Formula, System, Method, Remark, Result
bare Ru(0001) slab, "surface Ru atom (bonded to 9 Ru, and to Si of the adsorbate; level with the adsorbate-free surface's top heavy atom; one of 3 alike) beside intact adsorbed SiF2, adsorbed at an areal density of 0.99/nm²", PBEsol ΔSCF on r2SCAN+rVV10 geometries, "its lab check passed, but had no case like this", ruthenium 3d5/2 electron binding energy below the Fermi level after calibration against a single experimental peak 279.58 eV; Ru 3d5/2 binding energy shift relative to the substrate peak -0.41 eV
bare RuAl(110), "surface Ru atom (bonded to 6 Al and 4 Ru, and to W of the adsorbate; 0.1 Å above the adsorbate-free surface's top heavy atom) beside reacted WF6 (split into F4W (on Al and Ru) and 2 × F (on Al and Ru)), coverage 1.00 per nm²", RPBE ΔSCF on r2SCAN+rVV10 geometries, "its lab check passed, but had no case like this; its calibration, in a metal, may not carry over; other products may be lower", ruthenium 3d5/2 electron binding energy below the Fermi level after calibration against a single experimental peak 279.46 eV